## CdI2-type SiS₂ (P3̄m1)
r²SCAN+D4 results
ρ_calc: 2.78 g/cc
energy relative to competing phases: 103 meV atom⁻¹
experimental value: SiS2 (orthorhombic, Ibam): density = 2.04 g/cm³

## LuAgSi2O6 (C2/c), neutral O vacancy, O-rich
HSE06 hybrid DFT results
formation energy: 5.08 eV

## TiNbN₂ (C2/m)
r2SCAN meta-GGA results
net spin moment: 0.00 μB/atom

## NiTeO₃ (R3̄)
r²SCAN+U results
bulk elastic modulus: 29 GPa

## NaBaAgSiO4 (P212121)
r2SCAN meta-GGA results
net spin moment: 0.00 μB/atom

## Hg₉O₂F₁₄ (P3̄)
r²SCAN+rVV10 results
shear modulus μ: 18 GPa
modulus of elasticity: 50 GPa

## Ta₈C₇(0001) slab (P3̄m1)
r2SCAN meta-GGA results
r²SCAN adsorption energy of C: 1.27 eV

## CoNiBe₂ (Fm3̄m)
r2SCAN meta-GGA results
net spin moment: 0.00 μB/atom